Computed values

Q: What does PBEsol give for a neutral Ga-on-Mn antisite defect (11-fold site) in Mn3Ga4 (R-3m, No. 166) (Ga-rich case, periodic cell with 28 atoms)?
A: The E_form is 0.24 eV.

Task: estimate the r2SCAN result for Ta3W3Mo2 (Amm2, No. 38).
Answer: a 4.526 Å, b-axis lattice constant 9.081 Å and lattice parameter c 6.409 Å

Q: What does r2SCAN give for Ti substituting for Pt in L10 CoPt (P4/mmm) (1 in 16) (remark: doubtful)?
A: The DOS within ~0.4 eV of E_F is 0.843 states/eV per atom, the spin polarization P close to the Fermi level is -62.66 %, the total spin magnetic moment of the cell is 36.18 μB and the maximum site-projected spin moment is 2.142 μB.

Task: estimate the r2SCAN result for the (111) surface of Rb2ReI6 (Fm-3m) (6.5 Å film) (remark: not the ground state).
Answer: maximum site-projected spin moment 2.348 μB

Q: What does r2SCAN give for BaPb2Nb2O8 (R3m, No. 160)?
A: The reciprocal of the direction-averaged inverse hole effective mass is 1.191 mₑ.

In experiments on Sn (phase not stated), the mean surface energy is 0.68 J/m² (at melting point).
Q: What does HSE06 give for the (11-20) surface of hcp Sn (P63/mmc) (8.4 Å film) (remark: doubtful: it includes the strain energy of another functional's geometry)?
A: The surface energy per unit area is 0.37 J/m².

Q: What does BLYP give for a (11-20) slab of Ti2TaNbC3 (R3m, No. 160) (6.2 Å thick film) (remark: doubtful: it includes the strain energy of another functional's geometry)?
A: The surface energy per unit area is 2.72 J/m².

Q: What does r2SCAN give for a (110) slab of Ti3Al7 (C2/m, No. 12) (7.5 Å thick film)?
A: The WF is 4.09 eV.

Q: What does HSEsol give for a (100) slab of NbFeNi2 (I4/mmm, No. 139) (9.0 Å thick film)?
A: The calculated E_g is 0.00 eV.

Task: estimate the HSE06 result for substitutional Mg on the Ca site (site 1 of 2) in Ca2CrN3 (P-1, No. 2) (sublattice concentration 1/12).
Answer: calculated widest band gap in the vicinity of the Fermi level 2.029 eV and calculated E_LUMO − E_HOMO 2.029 eV

Task: estimate the r2SCAN result for substitutional Pb on the Bi site in Sr5Bi3 (P63/mcm, No. 193) (sublattice concentration 1/12).
Answer: ΔE_sub 0.88 eV

Task: estimate the r2SCAN result for RbNaCdO2 (C2/c).
Answer: mean atomic volume 18.0 Å³/atom

Q: What does PBEsol give for Ta2Nb2HfC5 (C2/m)?
A: The DOS within ~0.4 eV of E_F is 0.291 states/eV per atom.

Q: What does rVV10 give for substitutional Li on the Sn site (site 1 of 7) in CdSn7O8 (P4mm, No. 99) (sublattice concentration 1/14)?
A: The ΔE_sub is -0.62 eV.

Task: estimate the r2SCAN result for substitutional B on the Si site (site 1 of 7) in SnSi13 (Imm2, No. 44) (sublattice concentration 1/26).
Answer: a 3.834 Å, b-axis lattice constant 27.15 Å, lattice parameter c 5.475 Å, average distance from the dopant site to its 4 nearest neighbors 2.086 Å and atomic volume change ΔΩ/Ω_0 -3.227 %

Q: What does r2SCAN give for substitutional Bi on the Sn site in RuAgSn4 (Fmmm, No. 69) (sublattice concentration 1/16)?
A: The DOS within ~0.4 eV of E_F is 0.333 states/eV per atom.